DFT results

amorphous SiO2 of low density, one Xe atom, at one cell's lowest site, centred 3.6 Å from the nearest atom of the undisturbed glass, closest contact Xe to O 3.62 Å, at rest / r2SCAN+rVV10 (remark: the glass is a bond-switching model) / highest harmonic normal-mode frequency of the gas species with the glass network fixed: 40 1/cm / rigid-host harmonic frequency ω of guest mode 2 (in descending order of frequency): 20 1/cm / guest harm. vib. freq. (3rd highest, glass fixed): 10 1/cm